Relaxed structures from a DFT study of Mo at the coincidence interface of Cu(111) with N-terminated wurtzite AlN(000-1)

They can include metastable forms and reference structures, such as a clean host or a free molecule. Learned potentials proposed many of the starting structures, and made any amorphous part.

A periodic cell (Al36Cu87MoN36, net moment 0.9 μB), relaxed in r2SCAN with the first 31 atoms held:
160
Lattice="8.849 2.1896 0 -6.3207 6.5687 0 0 0 24.7168" pbc="T T T"
N 1.268 1.197 20.802
N 4.221 1.946 20.802
N 7.165 2.668 20.793
N -0.849 3.388 20.788
N 2.096 4.128 20.802
N 5.052 4.867 20.788
N -2.939 5.585 20.788
N -0.002 6.317 20.793
N 2.95 7.044 20.793
Al 0.83 2.898 21.421
Al 3.788 3.657 21.421
Al -4.21 4.382 21.43
Al 6.73 4.368 21.43
Al -1.256 5.09 21.43
Al 1.677 5.837 21.444
Al -3.354 7.285 21.421
Al -0.411 8.023 21.444
Al 2.526 8.738 21.444
Cu -1.247 3.169 23.728
Cu 5.062 5.321 23.728
Cu -2.551 5.35 23.728
Cu -0.003 0.985 23.821
Cu 6.315 3.136 23.768
Cu 0.018 5.347 23.768
Cu 2.548 5.335 23.821
Cu -5.069 5.356 23.768
Cu -1.281 7.52 23.821
Cu 1.264 7.533 23.75
Cu 2.514 0.971 23.884
Cu 3.793 3.137 23.884
Cu 1.278 3.162 23.884
Cu -3.81 4.603 1.118
Cu -1.277 4.618 1.114
Cu 6.317 4.605 1.119
Cu -0.02 2.423 1.166
Cu 2.518 2.417 1.207
Cu 5.061 2.41 1.185
Cu 7.572 2.409 1.159
Cu 1.256 4.624 1.18
Cu 3.793 4.611 1.168
Cu -5.083 6.789 1.174
Cu -2.538 6.788 1.169
Cu -0.003 6.801 1.16
Cu 2.513 6.801 1.158
Cu -1.294 1.682 3.205
Cu 1.236 1.679 3.219
Cu 3.777 1.68 3.228
Cu 6.304 1.68 3.23
Cu -2.548 3.874 3.182
Cu -0.031 3.875 3.201
Cu 2.512 3.877 3.223
Cu 5.041 3.878 3.219
Cu -3.815 6.059 3.202
Cu -1.28 6.06 3.21
Cu 1.247 6.064 3.22
Cu 3.777 6.064 3.207
Cu 2.504 8.249 3.22
Cu -0.034 0.95 5.268
Cu 2.49 0.95 5.269
Cu -1.297 3.142 5.267
Cu 1.234 3.143 5.256
Cu 3.769 3.135 5.281
Cu 6.292 3.141 5.286
Cu -5.086 5.32 5.266
Cu -2.572 5.335 5.258
Cu -0.028 5.329 5.264
Cu 2.509 5.321 5.271
Cu 5.039 5.33 5.28
Cu -1.298 7.519 5.286
Cu 1.236 7.514 5.279
Cu -0.015 2.411 7.306
Cu 2.488 2.405 7.324
Cu 7.561 2.395 7.325
Cu -3.838 4.577 7.35
Cu -1.337 4.63 7.293
Cu 1.223 4.599 7.318
Cu 3.774 4.57 7.333
Cu -5.101 6.748 7.311
Cu 2.487 6.748 7.318
Cu -2.599 6.801 7.335
Cu -0.053 6.792 7.326
Cu 5.033 2.418 7.359
Cu 6.311 4.593 7.363
Cu -0.126 3.93 9.301
Cu 1.268 1.574 9.358
Cu -1.191 1.651 9.38
Cu 3.774 1.736 9.412
Cu 6.317 1.727 9.411
Cu -2.562 3.874 9.446
Cu 2.436 3.856 9.385
Cu -3.849 5.979 9.432
Cu 3.716 5.982 9.396
Cu -1.363 6.147 9.39
Cu 1.14 6.058 9.4
Cu 2.485 8.127 9.372
Cu 5.094 3.897 9.48
Cu 0.097 0.632 11.391
Cu 2.622 0.899 11.408
Cu -2.042 2.446 11.422
Mo 0.915 3.042 11.402
Cu 3.662 3.33 11.427
Cu -3.965 4.39 11.394
Cu -1.089 4.837 11.398
Cu 2.244 5.352 11.412
Cu -1.225 7.68 11.416
Cu 1.151 7.493 11.484
N -0.409 7.983 13.22
N -2.1 2.187 13.328
N 8.828 2.201 13.254
N 0.856 2.941 13.323
N 3.809 3.623 13.34
N -4.192 4.378 13.296
N -1.239 5.094 13.309
N 1.719 5.847 13.256
N -3.369 7.298 13.321
Al 7.137 2.667 13.834
Al -2.93 5.59 13.847
Al 2.983 7.072 13.83
Al 1.272 1.173 13.892
Al 4.237 1.925 13.881
Al -0.885 3.409 13.918
Al 2.168 4.175 13.919
Al 5.062 4.864 13.853
Al 0.021 6.301 13.853
N 1.264 1.214 15.782
N 4.228 1.931 15.787
N 7.159 2.66 15.758
N -0.832 3.394 15.801
N 2.112 4.132 15.797
N 5.058 4.86 15.779
N -2.935 5.59 15.772
N 0.018 6.315 15.766
N 2.957 7.058 15.754
Al 0.85 2.913 16.402
Al 3.808 3.638 16.383
Al -4.206 4.377 16.363
Al 6.739 4.362 16.372
Al -1.254 5.107 16.379
Al 1.699 5.845 16.383
Al -3.362 7.287 16.378
Al -0.41 8.012 16.381
Al 2.522 8.75 16.373
N 0.848 2.909 18.297
N 3.795 3.64 18.289
N -4.211 4.376 18.274
N 6.742 4.367 18.279
N -1.256 5.1 18.282
N 1.693 5.834 18.284
N -3.368 7.292 18.286
N -0.416 8.016 18.284
N 2.529 8.751 18.279
Al 1.267 1.203 18.893
Al 4.22 1.938 18.891
Al 7.165 2.667 18.888
Al -0.845 3.394 18.882
Al 2.11 4.131 18.894
Al 5.058 4.863 18.879
Al -2.942 5.586 18.88
Al 0.006 6.316 18.89
Al 2.956 7.051 18.887

A periodic cell (Al36Cu87MoN36, net moment 2.3 μB), relaxed in r2SCAN with the first 31 atoms held:
160
Lattice="8.849 2.1896 0 -6.3207 6.5687 0 0 0 24.7168" pbc="T T T"
N 1.268 1.197 20.802
N 4.221 1.946 20.802
N 7.165 2.668 20.793
N -0.849 3.388 20.788
N 2.096 4.128 20.802
N 5.052 4.867 20.788
N -2.939 5.585 20.788
N -0.002 6.317 20.793
N 2.95 7.044 20.793
Al 0.83 2.898 21.421
Al 3.788 3.657 21.421
Al -4.21 4.382 21.43
Al 6.73 4.368 21.43
Al -1.256 5.09 21.43
Al 1.677 5.837 21.444
Al -3.354 7.285 21.421
Al -0.411 8.023 21.444
Al 2.526 8.738 21.444
Cu -1.247 3.169 23.728
Cu 5.062 5.321 23.728
Cu -2.551 5.35 23.728
Cu -0.003 0.985 23.821
Cu 6.315 3.136 23.768
Cu 0.018 5.347 23.768
Cu 2.548 5.335 23.821
Cu -5.069 5.356 23.768
Cu -1.281 7.52 23.821
Cu 1.264 7.533 23.75
Cu 2.514 0.971 23.884
Cu 3.793 3.137 23.884
Cu 1.278 3.162 23.884
Cu -3.799 4.604 1.114
Cu -1.265 4.617 1.115
Cu 6.328 4.606 1.115
Cu -0.009 2.424 1.164
Cu 2.53 2.419 1.21
Cu 5.072 2.412 1.183
Cu 7.583 2.411 1.157
Cu 1.266 4.625 1.18
Cu 3.802 4.613 1.17
Cu -5.071 6.792 1.177
Cu -2.528 6.789 1.165
Cu 0.008 6.801 1.156
Cu 2.525 6.802 1.158
Cu -1.273 1.683 3.204
Cu 1.254 1.685 3.22
Cu 3.798 1.682 3.227
Cu 6.326 1.68 3.22
Cu -2.53 3.875 3.178
Cu -0.009 3.876 3.201
Cu 2.531 3.881 3.228
Cu 5.06 3.881 3.213
Cu -3.791 6.061 3.204
Cu -1.261 6.06 3.202
Cu 1.267 6.067 3.218
Cu 3.799 6.073 3.209
Cu 2.527 8.252 3.216
Cu -0.005 0.951 5.268
Cu 2.515 0.957 5.266
Cu -1.269 3.146 5.263
Cu 1.264 3.15 5.263
Cu 3.798 3.139 5.282
Cu 6.32 3.137 5.273
Cu -5.054 5.337 5.276
Cu -2.532 5.329 5.259
Cu 0 5.328 5.261
Cu 2.541 5.336 5.274
Cu 5.063 5.333 5.274
Cu -1.264 7.517 5.269
Cu 1.273 7.519 5.27
Cu 0.018 2.405 7.297
Cu 2.519 2.414 7.337
Cu 5.067 2.396 7.348
Cu 7.604 2.404 7.323
Cu -3.81 4.585 7.331
Cu -1.28 4.616 7.322
Cu 1.272 4.606 7.315
Cu 3.804 4.575 7.338
Cu 6.335 4.58 7.329
Cu -5.057 6.778 7.345
Cu -2.561 6.809 7.297
Cu 0.013 6.801 7.298
Cu 2.526 6.772 7.335
Cu -0.013 3.862 9.314
Cu -1.282 6.202 9.295
Cu 1.307 1.622 9.43
Cu -1.175 1.663 9.379
Cu 3.801 1.739 9.422
Cu 6.39 1.741 9.404
Cu -2.575 3.823 9.37
Cu 2.48 3.853 9.426
Cu 5.092 3.867 9.433
Cu -3.768 5.995 9.418
Cu 3.727 5.988 9.4
Cu 1.186 6.052 9.421
Cu 2.56 8.174 9.401
Cu 0.099 0.735 11.408
Cu 2.712 0.786 11.417
Cu -2.226 2.373 11.404
Cu 0.915 3.112 11.407
Cu 3.793 3.314 11.417
Cu -3.921 4.431 11.403
Mo -1.278 4.841 11.354
Cu 2.322 5.335 11.424
Cu -1.123 7.644 11.399
Cu 1.278 7.499 11.488
N 8.816 2.198 13.241
N 1.71 5.846 13.249
N -0.434 7.981 13.24
N 0.837 2.929 13.336
N 3.791 3.633 13.322
N -4.199 4.38 13.305
N 6.724 4.38 13.312
N -1.256 5.082 13.309
N -3.383 7.29 13.342
Al 7.128 2.665 13.827
Al 2.967 7.074 13.832
Al 1.25 1.213 13.873
Al 4.209 1.933 13.878
Al -0.841 3.346 13.922
Al 2.114 4.132 13.882
Al 5.038 4.861 13.864
Al -2.974 5.602 13.896
Al 0.037 6.317 13.87
N 1.254 1.209 15.784
N 4.217 1.935 15.787
N 7.15 2.662 15.753
N -0.849 3.394 15.804
N 2.105 4.133 15.789
N 5.048 4.861 15.782
N -2.941 5.588 15.791
N 0.006 6.309 15.766
N 2.949 7.058 15.755
Al 0.845 2.912 16.39
Al 3.792 3.64 16.38
Al 6.728 4.361 16.378
Al -1.261 5.101 16.392
Al 1.695 5.837 16.378
Al 4.63 6.564 16.373
Al -3.376 7.293 16.381
Al -0.422 8.015 16.378
Al 2.515 8.752 16.37
N 0.843 2.909 18.293
N 3.789 3.641 18.289
N 6.736 4.365 18.281
N -1.26 5.1 18.288
N 1.687 5.834 18.282
N 4.633 6.565 18.279
N -3.372 7.292 18.288
N -0.421 8.015 18.282
N 2.522 8.751 18.279
Al 1.262 1.204 18.89
Al 4.216 1.939 18.89
Al 7.16 2.666 18.888
Al -0.848 3.391 18.882
Al 2.104 4.13 18.891
Al 5.052 4.862 18.88
Al -2.948 5.587 18.882
Al 0.003 6.316 18.89
Al 2.949 7.051 18.887

A periodic cell (Al36Cu87MoN36), relaxed in r2SCAN with the first 31 atoms held:
160
Lattice="8.849 2.1896 0 -6.3207 6.5687 0 0 0 24.7168" pbc="T T T"
N 1.268 1.197 20.802
N 4.221 1.946 20.802
N 7.165 2.668 20.793
N -0.849 3.388 20.788
N 2.096 4.128 20.802
N 5.052 4.867 20.788
N -2.939 5.585 20.788
N -0.002 6.317 20.793
N 2.95 7.044 20.793
Al 0.83 2.898 21.421
Al 3.788 3.657 21.421
Al -4.21 4.382 21.43
Al 6.73 4.368 21.43
Al -1.256 5.09 21.43
Al 1.677 5.837 21.444
Al -3.354 7.285 21.421
Al -0.411 8.023 21.444
Al 2.526 8.738 21.444
Cu -1.247 3.169 23.728
Cu 5.062 5.321 23.728
Cu -2.551 5.35 23.728
Cu -0.003 0.985 23.821
Cu 6.315 3.136 23.768
Cu 0.018 5.347 23.768
Cu 2.548 5.335 23.821
Cu -5.069 5.356 23.768
Cu -1.281 7.52 23.821
Cu 1.264 7.533 23.75
Cu 2.514 0.971 23.884
Cu 3.793 3.137 23.884
Cu 1.278 3.162 23.884
Cu -3.802 4.607 1.116
Cu -1.267 4.619 1.116
Cu 6.326 4.606 1.115
Cu -0.01 2.426 1.171
Cu 2.526 2.422 1.211
Cu 5.067 2.41 1.188
Cu 7.579 2.414 1.155
Cu 1.266 4.626 1.188
Cu 3.799 4.615 1.171
Cu -5.074 6.795 1.186
Cu -2.531 6.792 1.171
Cu 0.006 6.8 1.155
Cu 2.523 6.807 1.155
Cu -1.276 1.685 3.209
Cu 1.254 1.689 3.237
Cu 3.791 1.683 3.238
Cu 6.319 1.675 3.222
Cu -2.533 3.877 3.174
Cu -0.009 3.88 3.21
Cu 2.526 3.883 3.238
Cu 5.056 3.88 3.212
Cu -3.796 6.063 3.21
Cu -1.262 6.062 3.209
Cu 1.27 6.075 3.222
Cu 3.789 6.075 3.21
Cu 2.513 8.262 3.221
Cu -0.013 0.966 5.292
Cu 2.513 0.955 5.29
Cu -1.271 3.149 5.256
Cu 3.793 3.143 5.29
Cu 6.311 3.131 5.265
Cu 1.259 3.157 5.291
Cu -5.075 5.349 5.264
Cu -2.537 5.336 5.255
Cu 0.011 5.343 5.264
Cu 2.534 5.339 5.292
Cu 5.052 5.336 5.256
Cu -1.274 7.517 5.291
Cu 1.258 7.527 5.293
Cu 0.001 2.436 7.347
Cu 2.522 2.414 7.344
Cu 7.586 2.409 7.346
Cu -3.826 4.609 7.296
Cu -1.252 4.624 7.297
Cu 3.801 4.586 7.347
Cu 6.324 4.577 7.296
Cu -2.557 6.789 7.347
Cu -0.006 6.802 7.347
Cu 2.514 6.788 7.347
Cu 5.056 2.399 7.358
Cu 1.268 4.617 7.359
Cu -5.08 6.795 7.357
Cu -1.181 1.66 9.405
Cu 1.274 1.681 9.429
Cu 3.786 1.702 9.429
Cu 6.367 1.726 9.448
Cu 5.1 3.834 9.441
Mo -2.534 3.878 9.387
Cu 0.007 3.935 9.443
Cu 2.511 3.865 9.429
Cu -3.859 6.047 9.44
Cu 3.724 6.001 9.405
Cu 1.199 6.087 9.449
Cu -1.29 6.154 9.404
Cu 2.533 8.19 9.447
Cu 0.057 0.803 11.434
Cu 2.651 0.851 11.431
Cu 1.108 3.09 11.431
Cu 3.819 3.307 11.431
Cu -3.993 4.466 11.418
Cu 6.547 4.513 11.418
Cu -1.298 4.853 11.419
Cu 2.369 5.362 11.435
Cu -1.165 7.65 11.436
Cu 1.26 7.523 11.567
N 8.813 2.196 13.24
N 1.717 5.852 13.237
N -0.419 7.979 13.238
N 0.845 2.915 13.335
N 3.794 3.634 13.333
N -4.204 4.385 13.321
N 6.722 4.37 13.321
N -1.257 5.081 13.322
N -3.378 7.288 13.334
Al 7.127 2.67 13.845
Al 0.013 6.282 13.846
Al 2.97 7.074 13.845
Al 1.255 1.208 13.881
Al 4.215 1.929 13.881
Al -0.849 3.38 13.872
Al 2.111 4.132 13.881
Al 5.045 4.867 13.871
Al -2.935 5.588 13.872
N 1.257 1.203 15.789
N 4.22 1.933 15.788
N 7.152 2.658 15.763
N -0.844 3.387 15.79
N 2.106 4.134 15.788
N 5.049 4.861 15.79
N -2.943 5.59 15.79
N 0.011 6.311 15.764
N 2.947 7.058 15.764
Al 0.841 2.911 16.378
Al 3.793 3.64 16.378
Al 6.734 4.364 16.368
Al -1.258 5.095 16.368
Al 1.692 5.837 16.377
Al 4.634 6.567 16.368
Al -3.372 7.287 16.378
Al -0.419 8.008 16.376
Al 2.517 8.751 16.376
N 0.844 2.908 18.291
N 3.79 3.639 18.29
N 6.737 4.365 18.281
N -1.258 5.098 18.281
N 1.689 5.832 18.285
N 4.633 6.565 18.281
N -3.371 7.291 18.291
N -0.421 8.014 18.285
N 2.524 8.75 18.285
Al 1.263 1.204 18.885
Al 4.216 1.938 18.886
Al 7.16 2.666 18.883
Al -0.847 3.392 18.873
Al 2.104 4.128 18.885
Al 5.054 4.862 18.873
Al -2.944 5.585 18.873
Al 0.002 6.313 18.883
Al 2.951 7.049 18.883

A slab (Al36Cu88MoN36, net moment 1.8 μB), relaxed in r2SCAN with the first 31 atoms held:
161
Lattice="8.849 2.1896 0 -6.3207 6.5687 0 0 0 35.87" pbc="T T F"
N 1.267 1.196 14.029
N 4.219 1.945 14.029
N 7.164 2.667 14.021
N -0.851 3.387 14.015
N 2.095 4.127 14.029
N 5.051 4.865 14.015
N -2.94 5.584 14.015
N -0.003 6.316 14.021
N 2.949 7.043 14.021
Al 0.829 2.896 14.648
Al 3.787 3.656 14.648
Al -3.355 7.284 14.648
Al -4.211 4.38 14.658
Al 6.729 4.367 14.658
Al -1.257 5.089 14.658
Al 1.676 5.836 14.672
Al -0.412 8.021 14.672
Al 2.525 8.737 14.672
Cu -0.004 0.984 17.049
Cu 6.314 3.134 16.995
Cu -1.249 3.168 16.955
Cu -2.552 5.348 16.955
Cu 0.017 5.346 16.995
Cu 2.546 5.334 17.049
Cu 5.061 5.319 16.955
Cu -5.071 5.355 16.995
Cu -1.282 7.519 17.049
Cu 1.263 7.531 16.978
Cu 2.513 0.97 17.111
Cu 3.792 3.136 17.111
Cu 1.276 3.161 17.111
Mo -4.637 6.073 5.514
N -4.247 4.498 6.396
N -6.194 6.522 6.396
N -3.468 7.197 6.397
N 0.842 2.906 6.54
N -1.267 5.099 6.54
N 1.686 5.83 6.538
N -2.095 2.193 6.58
N 3.772 3.645 6.581
N -0.419 7.999 6.577
Al 4.255 1.976 6.991
Al 7.106 2.681 6.989
Al -0.821 3.417 6.969
Al 2.075 4.134 6.97
Al 5.069 4.801 6.99
Al 0.006 6.286 6.967
Al -2.775 5.536 7.25
Al 2.816 6.919 7.249
Al 1.219 1.383 7.252
N 4.185 1.91 8.952
N 7.2 2.655 8.95
N -0.84 3.397 9.015
N 2.102 4.126 9.016
N 5.045 4.893 8.951
N 0.001 6.312 9.014
N 1.268 1.187 9.07
N -2.969 5.592 9.068
N 2.962 7.059 9.067
Al 3.783 3.641 9.52
Al 6.745 4.373 9.515
Al -0.421 8.011 9.517
Al 0.834 2.942 9.595
Al -1.23 5.089 9.59
Al 1.66 5.805 9.593
Al 4.638 6.542 9.649
Al 2.963 0.734 9.653
Al 8.83 2.185 9.652
N 0.842 2.904 11.524
N 3.797 3.638 11.484
N 6.732 4.362 11.476
N -1.265 5.097 11.516
N 1.687 5.831 11.52
N 4.635 6.559 11.535
N -3.368 7.291 11.542
N -0.425 8.025 11.48
N 2.523 8.749 11.539
Al 1.261 1.21 12.119
Al 4.226 1.948 12.098
Al 7.146 2.669 12.094
Al -0.853 3.386 12.079
Al 2.111 4.125 12.089
Al 5.058 4.845 12.088
Al -2.939 5.582 12.109
Al -0.002 6.323 12.085
Al 2.944 7.041 12.114
Cu -0.009 2.426 19.12
Cu 5.068 2.409 19.133
Cu 7.581 2.412 19.109
Cu -3.803 4.605 19.063
Cu -1.267 4.618 19.063
Cu 1.264 4.626 19.133
Cu 3.799 4.612 19.121
Cu 6.326 4.604 19.062
Cu -5.075 6.793 19.132
Cu -2.533 6.79 19.121
Cu 0.005 6.802 19.11
Cu 2.52 6.804 19.11
Cu 2.526 2.42 19.165
Cu -2.535 3.874 21.125
Cu -1.278 1.681 21.159
Cu 1.25 1.683 21.188
Cu 3.792 1.68 21.189
Cu 6.319 1.68 21.183
Cu -0.012 3.879 21.164
Cu 2.523 3.882 21.189
Cu 5.056 3.876 21.165
Cu -3.8 6.058 21.164
Cu -1.264 6.059 21.16
Cu 1.259 6.071 21.183
Cu 3.787 6.072 21.16
Cu 2.516 8.252 21.183
Cu -0.018 0.952 23.242
Cu 2.514 0.951 23.24
Cu -1.278 3.143 23.21
Cu 3.789 3.141 23.239
Cu 6.312 3.138 23.24
Cu 1.255 3.15 23.239
Cu -5.071 5.336 23.242
Cu -2.535 5.33 23.211
Cu -0.005 5.336 23.242
Cu 2.522 5.342 23.242
Cu 5.049 5.338 23.211
Cu -1.267 7.516 23.242
Cu 1.255 7.523 23.258
Cu -0.013 2.412 25.277
Cu 2.516 2.409 25.297
Cu 5.053 2.401 25.312
Cu 7.575 2.397 25.327
Cu -3.801 4.602 25.273
Cu -1.275 4.594 25.273
Cu 1.254 4.611 25.314
Cu 3.784 4.599 25.277
Cu 6.304 4.6 25.271
Cu -5.079 6.783 25.314
Cu -2.542 6.784 25.28
Cu -0.004 6.796 25.33
Cu 2.505 6.793 25.329
Cu -1.299 1.676 27.309
Cu 1.234 1.681 27.338
Cu 3.786 1.656 27.339
Cu -2.539 3.863 27.328
Cu -0.015 3.853 27.346
Cu 2.532 3.88 27.339
Cu 5.037 3.875 27.346
Cu -1.266 6.032 27.315
Cu 3.793 6.074 27.311
Cu -3.792 6.055 27.353
Cu 6.302 1.707 27.454
Cu 1.227 6.033 27.459
Cu 2.547 8.235 27.457
Cu 2.438 0.939 29.336
Cu -0.145 1.123 29.327
Cu 3.834 3.079 29.335
Cu 1.279 3.217 29.336
Cu -3.826 4.575 29.308
Cu -1.267 4.611 29.308
Cu 6.329 4.567 29.308
Cu 2.73 5.36 29.328
Cu -1.356 7.316 29.328
Cu 1.25 7.52 29.381

A slab (Al36Cu87MoN36, net moment 5.9 μB), relaxed in r2SCAN with the first 31 atoms held:
160
Lattice="8.849 2.1896 0 -6.3207 6.5687 0 0 0 35.87" pbc="T T F"
N 1.267 1.196 14.029
N 4.219 1.945 14.029
N 7.164 2.667 14.021
N -0.851 3.387 14.015
N 2.095 4.127 14.029
N 5.051 4.865 14.015
N -2.94 5.584 14.015
N -0.003 6.316 14.021
N 2.949 7.043 14.021
Al 0.829 2.896 14.648
Al 3.787 3.656 14.648
Al -3.355 7.284 14.648
Al -4.211 4.38 14.658
Al 6.729 4.367 14.658
Al -1.257 5.089 14.658
Al 1.676 5.836 14.672
Al -0.412 8.021 14.672
Al 2.525 8.737 14.672
Cu -0.004 0.984 17.049
Cu 6.314 3.134 16.995
Cu -1.249 3.168 16.955
Cu -2.552 5.348 16.955
Cu 0.017 5.346 16.995
Cu 2.546 5.334 17.049
Cu 5.061 5.319 16.955
Cu -5.071 5.355 16.995
Cu -1.282 7.519 17.049
Cu 1.263 7.531 16.978
Cu 2.513 0.97 17.111
Cu 3.792 3.136 17.111
Cu 1.276 3.161 17.111
N 0.842 2.909 6.502
N 4.634 6.559 6.502
N -0.423 8.018 6.501
N 3.791 3.639 6.729
N 6.741 4.369 6.729
N -1.265 5.098 6.729
N 1.684 5.828 6.728
N -3.372 7.289 6.729
N 2.527 8.748 6.728
Al 1.244 1.284 7.069
Al 4.29 1.914 7.068
Al 7.104 2.61 7.066
Al -0.767 3.373 7.067
Al 2.048 4.07 7.069
Al 5.036 4.933 7.067
Al -3.008 5.53 7.067
Al -0.02 6.393 7.066
Al 3.025 7.023 7.066
N 1.265 1.201 9.017
N 4.208 1.938 9.017
N 7.166 2.669 9.015
N -0.848 3.396 9.016
N 2.109 4.129 9.017
N 5.055 4.851 9.016
N -2.947 5.59 9.016
N 0.001 6.311 9.015
N 2.943 7.047 9.015
Al 0.842 2.908 9.585
Al 3.79 3.639 9.596
Al 6.74 4.368 9.592
Al -1.264 5.098 9.592
Al 1.685 5.829 9.594
Al 4.634 6.56 9.58
Al -3.372 7.289 9.596
Al -0.423 8.018 9.583
Al 2.527 8.748 9.594
N 0.841 2.907 11.512
N 3.789 3.64 11.519
N 6.737 4.367 11.511
N -1.262 5.097 11.511
N 1.685 5.829 11.515
N 4.634 6.562 11.505
N -3.37 7.29 11.519
N -0.423 8.017 11.508
N 2.526 8.749 11.515
Al 1.263 1.203 12.104
Al 4.216 1.938 12.104
Al 7.161 2.665 12.099
Al -0.847 3.392 12.094
Al 2.102 4.127 12.104
Al 5.054 4.86 12.094
Al -2.947 5.584 12.094
Al 0 6.315 12.099
Al 2.949 7.046 12.099
Cu -0.01 2.425 19.12
Cu 5.066 2.407 19.136
Cu 7.577 2.411 19.106
Cu -3.803 4.605 19.063
Cu -1.268 4.617 19.063
Cu 1.264 4.625 19.135
Cu 3.797 4.611 19.121
Cu 6.324 4.603 19.063
Cu -5.076 6.793 19.134
Cu -2.534 6.79 19.121
Cu 0.005 6.797 19.107
Cu 2.521 6.805 19.107
Cu 2.524 2.419 19.164
Cu -2.536 3.874 21.125
Cu -1.278 1.682 21.159
Cu 1.251 1.683 21.192
Cu 3.79 1.681 21.193
Cu 6.316 1.672 21.179
Cu -0.012 3.88 21.162
Cu 2.522 3.881 21.193
Cu 5.056 3.875 21.164
Cu -3.801 6.058 21.164
Cu -1.266 6.059 21.158
Cu 1.266 6.072 21.18
Cu 3.788 6.071 21.159
Cu 2.51 8.257 21.179
Cu 2.514 0.948 23.247
Cu -0.019 0.957 23.249
Cu -1.276 3.143 23.209
Cu 1.252 3.15 23.246
Cu 3.789 3.141 23.245
Cu 6.311 3.129 23.228
Cu -5.077 5.339 23.23
Cu -2.538 5.33 23.21
Cu 0.002 5.338 23.228
Cu 2.529 5.34 23.248
Cu 5.049 5.334 23.209
Cu -1.273 7.51 23.25
Cu 1.254 7.522 23.258
Cu -0.018 2.425 25.3
Cu 2.517 2.409 25.303
Cu 5.05 2.389 25.311
Cu 7.573 2.398 25.323
Cu -3.815 4.605 25.266
Cu -1.263 4.603 25.265
Cu 1.267 4.614 25.312
Cu 3.799 4.597 25.299
Cu 6.309 4.585 25.264
Cu -5.087 6.792 25.314
Cu -2.551 6.772 25.304
Cu -0.003 6.792 25.326
Cu 2.508 6.794 25.325
Cu 2.542 3.879 27.349
Cu -1.254 1.656 27.352
Cu 1.236 1.696 27.35
Cu 3.777 1.653 27.351
Cu 6.32 1.708 27.439
Cu 5.056 3.827 27.382
Mo -2.538 3.869 27.423
Cu 0.022 3.897 27.384
Cu -3.844 6.07 27.393
Cu -1.263 6.084 27.358
Cu 1.224 6.055 27.443
Cu 3.752 6.055 27.353
Cu 2.537 8.226 27.442
Cu -0.071 1.044 29.355
Cu 2.469 0.963 29.367
Cu 3.803 3.1 29.365
Cu 1.282 3.186 29.366
Cu 6.368 4.531 29.407
Cu -3.88 4.563 29.412
Cu -1.25 4.665 29.411
Cu 2.625 5.342 29.353
Cu -1.32 7.426 29.355
Cu 1.251 7.526 29.392
